## AgSnF6 in P-1, +1.5% biaxial strain in the (001) plane
PET-OMAD-S (machine-learned potential) results
remark: without LO-TO splitting
highest phonon wavenumber at q = 0 (without LO–TO splitting): 579 cm⁻¹

## Ga2AuPt3Mg4 in No. 5, under biaxial strain of +1% in the (001) plane
HSE12s results
calculated band gap Eg: 0.00 eV

## cubic diamond (C), ε_[111] = -1.2%, uniaxial
LDA results
E_strain: 4.065 meV atom⁻¹
uniaxial normal stress (compression negative): -15.63 GPa

## ReTiSSe3 in No. 156
BEEF-vdW results
net magnetization: 0.15 μB/atom